Calculated properties

Compound & Space group & System & Method & Remark & Result \\
\hline
wurtzite Al0.75Sc0.25N with compensating vacancies on 2.08% of the cation sites and compensating vacancies on 2.08% of the N sites & - & stress-free, one quasi-random Al35Sc12N47 cell & r²SCAN+rVV10 & - & longitudinal sound velocity v$_{33}$^D 8.90 km s⁻¹ \\
monoclinic HfO2 & P21/c & F on O's site next to interstitial F, charge -1, spin 1/2, on the O site with 3 Hf at a mean 2.08 Å, about C1 symmetry, nucleus: O with 4 Hf at 2.13 to 2.23 Å, 2.23 Å from the atom with the most spin & r²SCAN on HSE06 geometries & - & nuclear quadrupole coupling constant of ¹⁷O -0.99 MHz; spin-up minus spin-down electron count in the atom's Voronoi cell 0.050 electrons \\
Ge(001)-2x1:Cl & - & neutral P atom on Ge's site, 1.28 nm² cell & r²SCAN+rVV10 & - & average length of the bonds to the host lattice formed by phosphorus in the topmost atomic plane 2.42 Å; mean P–host bond distance with P in the 2nd atomic layer 2.42 Å; mean length of the P atom's bonds to the host (in the third atomic layer (between the dimer rows)) 2.44 Å; mean length of the P atom's bonds to the host (in the third atomic layer (under a dimer row)) 2.40 Å; mean length of the P atom's bonds to the host (in the fourth atomic layer (between the dimer rows)) 2.44 Å; mean length of the P atom's bonds to the host (in the fourth atomic layer (under a dimer row)) 2.40 Å \\
reaction of adsorbed HF with adsorbed O to form adsorbed OH and adsorbed F on copper (111) & - & - & rev-vdW-DF2 & this method missed its lab check; a lower minimum lies just before the saddle; the top lies below the separated reactants or products & reaction barrier referenced to the separately adsorbed reactants -0.18 eV \\
Mo(321) with adsorbed N$_{2}$ & - & - & detailed balance with unit sticking on rev-vdW-DF2 & this method missed its lab check on binding energies & common logarithm of the desorption rate coefficient k$_{des}$ in s⁻¹ at 200 °C -3.3; common logarithm of the desorption rate coefficient k$_{des}$ in s⁻¹ at 300 °C 0.2; common logarithm of the desorption rate coefficient k$_{des}$ in s⁻¹ at 400 °C 2.6 \\
reaction HI* + O* → OH* + I* on Al-terminated θ-CuAl2(001) & - & - & r²SCAN+rVV10//rev-vdW-DF2 & the same calculation in rev-vdW-DF2 missed its lab check & reaction barrier referenced to the separately adsorbed reactants 0.09 eV \\
reaction Ru(cymene)(chd)* → Ru(chd)* + cymene* on Ru(0001) & - & chd: 1,3-cyclohexadiene, cymene: p-cymene & optB88-vdW//rev-vdW-DF2 & the same calculation in rev-vdW-DF2 missed its lab check; the path may rise further; only an estimate, as no saddle converged & reaction barrier measured from the adsorbed reactant 1.02 eV; apparent activation energy relative to the gas-phase reactant -0.74 eV \\
diffusion of the Si self-interstitial along the (111) twin boundary in MnP-type NiSi & - & - & RPBE & not checked against measurements & energy barrier to migration along [1-10] 1.48 eV; migration barrier in the plane, perpendicular to [1-10] 1.65 eV \\
SiO$_{2}$(101) (α-cristobalite, single SiOH: 4.9 nm⁻²) & - & Cl atom (in Cl2Si; bonded to Si; one of 2 alike) of reacted SiCl2 (turned into Cl2HOSi (with OH from the slab, on Si)), coverage 0.61 per nm² & r²SCAN+rVV10 & other products may be lower & length of the Cl–Si bond 2.04 Å; Δz above the uppermost heavy atom of the adsorbate-free surface 1.7 Å \\
neutral complex [ZrCl$_{3}$(OH)(H$_{2}$O)$_{2}$] in water & - & distorted octahedral, singlet & ωB97M-V/SMD//B3LYP-D4 with no outer waters & - & smallest Zr–Cl Wiberg bond index (WBI) 0.73; greatest Wiberg index W(Zr–Cl) 0.83; WBI(Zr–OH) 1.13; smallest Zr–O(water) Wiberg bond index (WBI) 0.30; max Wiberg BO for Zr–aqua bonds 0.31 \\
5-atom Ni cluster on the Ag(111) surface & - & lowest flat-lying form & r²SCAN+rVV10 & - & shortest Ni-Ni bond length in the cluster 2.30 Å; shortest bond length to surface Ag 2.55 Å; q$_{B}$(cluster) 0.23 e; μ$_{spin}$(cluster), Hirshfeld 4.5 μ_B; adhesion energy of the cluster to the support, without cluster relaxation energy (positive = attractive) 6.90 eV \\
B-Ta2O5 & C2/c & Ce on Ta's site & DD-RSH-CAM & a further charge may be stable; not checked against measurements & highest stable charge state 1 e; lowest stable charge state q -2 e \\
ZnInGaO$_{4}$ & R3m, No. 160 & barium at the gallium position (Ba$_{\mathrm{Ga}}$), with the pure elements as reservoirs & HSE06 hybrid DFT & not checked against measurements & midgap formation energy 3.04 eV; most stable charge state with the Fermi level at midgap -1 e; energy of formation for net charge 0 with the electron chemical potential at the VBM 3.33 eV; energy of formation for net charge -1 with the electron chemical potential at the VBM 4.56 eV \\
an isolated pair of neutral Be and Ne atoms & - & lowest electronic state found, spin-unrestricted & scalar-relativistic r²SCAN & - & ⟨S²⟩ at 0.05 Å 2.01; ⟨S²⟩ at 0.07 Å 0.00; ⟨S²⟩ at 0.1 Å 0.00; ⟨S²⟩ at 0.125 Å 0.00; ⟨S²⟩ at 0.15 Å 0.00; ⟨S²⟩ at 0.2 Å 2.00 \\
SF$_{6}$ on freestanding 1L-WSe$_{2}$ & - & coverage 0.66 per nm², intact & RPBE-D3//r²SCAN+rVV10 & not checked against measurements & binding energy to the surface (negative if bound) -0.22 eV \\
H_i defect in amorphous Ga-Zn oxide, cation ratio Ga:Zn = 5:1 & - & 174-atom sample no. 7 & HSE06 + transition-state theory with r²SCAN prefactors & a learned potential made the glass; the activation energy is too high, to judge by measurements & trap-limited defect diffusivity at 100 °C as log10(D in cm²/s), E$_{F}$ at the CBM, trapping in charge state -1 -16.9; trap-limited defect diffusivity at 200 °C as log10(D in cm²/s), E$_{F}$ at the CBM, trapping in charge state -1 -13.6; trap-limited defect diffusivity at 300 °C as log10(D in cm²/s), E$_{F}$ at the CBM, trapping in charge state -1 -11.5; trap-limited defect diffusivity at 400 °C as log10(D in cm²/s), E$_{F}$ at the CBM, trapping in charge state -1 -10.0 \\
interstitial O at the coincidence interface of Si-terminated CoSi2(111) with N-terminated WC-type TaN(0001) & - & most stable interstitial site, one solute atom per 0.86 nm², matched at 7:12 surface cells, rotated by 10.9°, TaN strained by -2.2% and -2.2% & r2SCAN meta-GGA & not checked against measurements; an idealized interface, with no sites tried inside the TaN; a lower structure may exist; the clean interface may be only metastable & solute segregation energy from a bulk interstitial position in CoSi$_{2}$ (negative for binding) -1.36 eV \\
free-standing θ-Al$_{2}$O$_{3}$(100) slab (C2/m) with 6 cation layers & - & indexed on a 11.8 × 2.9 × 5.6 Å cell, 2×1 cell, with 3 H2O taken up on each face per 33 Å² cell & r²SCAN+rVV10 & not checked against measurements & average nearest-neighbour bond length in cation plane 1 counted inwards from the surface (mean of upper and lower faces) 1.861 Å; average nearest-neighbour bond length in cation plane 2 counted inwards from the surface (mean of upper and lower faces) 1.850 Å; average nearest-neighbour bond length in cation plane 3 counted inwards from the surface (mean of upper and lower faces) 1.850 Å \\
Ne + Cl system (two neutral atoms in free space) & - & lowest electronic state found, head-on collision, by centre-of-mass energy & scalar-relativistic LDA & not checked against measurements & minimum interatomic separation R$_{min}$ in a collision at 1 eV 1.872 Å; minimum interatomic separation R$_{min}$ in a collision at 3 eV 1.640 Å; minimum interatomic separation R$_{min}$ in a collision at 10 eV 1.337 Å; minimum interatomic separation R$_{min}$ in a collision at 30 eV 1.039 Å; minimum interatomic separation R$_{min}$ in a collision at 100 eV 0.779 Å; minimum interatomic separation R$_{min}$ in a collision at 300 eV 0.580 Å \\
gaseous 4-methylamino-3-penten-2-one (Hacnac) & - & O atom (bonded to C; accepting an H bond from N), isolated molecule & r²SCAN+rVV10 & - & length of the O–C bond 1.25 Å; d(H···A) of the H-bond accepted from N 1.74 Å \\
In-Ga-O in the amorphous phase (In:Ga at. ratio 3:1) & - & In atom (bonded to 6 O at 2.09 to 2.25 Å), defect-free, quenched sample 4 & HSE06 on r²SCAN geometries & such values missed their lab check, which had only other elements; a learned potential made the glass & C_Q(¹¹⁵In) 138 MHz \\
aqueous cleavage of the Si-H bond of SiH(SiH3)2-H (a cluster model of silicon) by OH⁻ with N(CH3)4⁺ & - & 3 further explicit waters, etchant at 1 mol/L, its parts already together, associative path & PBE0-D3(BJ)/SMD//B3LYP-D4 & this method missed its lab check; rough, as its top isn't a saddle & ΔG‡(25 °C, largest rise from reactants or any earlier minimum) 69.0 kJ mol⁻¹; base-10 logarithm of the per-bond Eyring rate in s⁻¹ at 25 °C and a pre-associated etchant concentration of 1 mol L⁻¹ 0.7 \\
Si(100)-(2×1), with one H on each dimer atom versus methylated amorphous SiO2 (a model of SiOCH), with 2.8 Si-CH3 and 1.4 OH per nm² & - & initial uptake of Si2Cl6 after the inhibitor (dimethylamino)trimethylsilane (100 Pa; a full layer wherever it stays), precursor at 10 Pa & transition-state theory on rev-vdW-DF2//r²SCAN+rVV10 (no better than guessing on published processes) & this method missed its lab check on sticking probabilities; first steps on ideal surfaces, not a film's selectivity; one patch of a glass that a learned potential made; the limits are for a further step that takes 1 s or no time; the slab may have a lower form; this approach missed its lab check on selectivity; uptake on SiOCH may be too low & lower limit on log10 of the uptake rate on H-terminated Si normalized to that on SiOCH at 250 °C -2.4; lower limit on log10 of the uptake rate on H-terminated Si normalized to that on SiOCH at 400 °C -1.6; lower limit on log10 of the uptake rate on H-terminated Si normalized to that on SiOCH at 550 °C -1.1; high end of the range of log10(rate of uptake on Si with H termination / rate on SiOCH) at 250 °C 0.7; high end of the range of log10(rate of uptake on Si with H termination / rate on SiOCH) at 400 °C 0.8; high end of the range of log10(rate of uptake on Si with H termination / rate on SiOCH) at 550 °C 0.8 \\
the reaction CCHCHCCCH2CC* → CCHCHCCCHCC* + H* on Ir(211) & - & - & harmonic transition-state theory on r²SCAN+rVV10//rev-vdW-DF2 & the same calculation in rev-vdW-DF2 missed its lab check on barriers & log10(k$_{1}$/s⁻¹), forward step, T = 200 °C 3.3; log10(k$_{1}$/s⁻¹), forward step, T = 300 °C 5.0; log10(k$_{1}$/s⁻¹), forward step, T = 400 °C 6.3; log10 k$_{b}$ (s⁻¹ per site, unit coverages) at 300 °C 3.1 \\
CaPtGe$_{2}$ & Immm, No. 71 & r2SCAN structure, axes a < b < c & r2SCAN meta-GGA & - & ballistic-limit conductance per cross-sectional area, current crossing the (111) plane 0.395 ×10¹⁵ S/m² \\
one Y atom on free-standing graphene with a divacancy whose 4 rim atoms are each terminated by one H & - & at the transition state for passing through & r²SCAN+rVV10 & the spin state depends on the k-mesh & m$_{Hirshfeld}$(Y) 0.04 μ_B; total spin moment of the cell 0.99 μ_B \\
aqueous Si(OH)$_{3}$-OSi(OH)$_{3}$ + HF$_{2}$⁻ reaction (Si–O cleavage, SiO$_{2}$ cluster model) & - & 2 further explicit waters, etchant at 1 mol/L, associative path & LC-ωPBE-D3(BJ)/SMD//B3LYP-D4 & this method missed its lab check & ΔG‡(25 °C, largest rise from reactants or any earlier minimum) 44.9 kJ mol⁻¹; log10 k (Eyring, per bond, k in s⁻¹, 25 °C, 1 M etchant) 4.9 \\
a bilayer of α-In2Se3 (fourfold side down) on α-In2Se3 (fourfold side up) in AcBbA AbBcA stacking & - & at +1% biaxial strain, sites lettered from the bottom, anions in capitals & DFT-LDA & not checked against measurements; a layer's own planes slip at some shifts, so it may keep its form only by symmetry & ΔE relative to AcBbA BcCaB stacking 90.90 meV per unit cell; interlayer distance between facing atomic planes 3.759 Å \\
GaN & P6$_{3}$mc, No. 186 & (0001) I2 intrinsic stacking fault, with 10×10²⁰ free electrons per cm³ & HSE06 on r²SCAN geometries & not checked against measurements & fault energy per unit area 53.0 mJ/m² \\
ZB GaN:Ca (Ca on 6.25% of cation sites, compensating V_N on 2.08% of N sites) & - & stress-free, one quasi-random Ga45Ca3N47 cell & HSE06 on r²SCAN+rVV10 geometries & not checked against measurements & relative energy with respect to the wurtzite phase 29.0 meV per formula unit \\
amorphous Ga2O3 & - & Ga atom (with a share of the trapped electrons; neighbours O at 1.97, 1.99, 1.99, 2.11 and 2.24 Å; nearest metal Ga at 2.67 Å; 1.61 Å from the defect) at an O vacancy (charge 0; the missing O was bonded to 3 Ga; nearest metals Ga at 1.5 Å, Ga at 1.6 Å, Ga at 2.2 Å, Ga at 3.4 Å and Ga at 3.5 Å) & LAK ΔSCF on r²SCAN geometries & not checked against measurements; a learned potential made the glass & Ga 2p chemical shift in binding energy, referenced to the average of all Ga sites in the defect-free film -0.67 eV \\
the gas-phase reaction BiH2(OtBu) → BiH2 + OtBu & - & - & ωB97M(2)//PBE0-D3(BJ) & not checked against measurements & bond dissociation enthalpy (BDE) at 298 K 236.8 kJ mol⁻¹ \\